DFT results

r2SCAN meta-GGA run on Bi7TiV8O32 (space group P1) (remark: the magnetic order is undecided) finished: maximum local magnetic moment = 0.61 μ_B, spontaneous magnetization = 0.02 T, ferromagnetic stabilization energy relative to the lowest competing magnetic order = 0.0 meV per magnetic atom